Simulation summary

compound & theory & shortest interfacial C–Rh bond, adsorbate C to surface Rh [Å] & largest C-C bond length inside the adsorbate [Å] \\
\hline
cyclo-CCCH₂CH₂CHCHCH₂CH_ads at the Rh(211) surface & rev-vdW-DF2 & 2.02 & 1.54 \\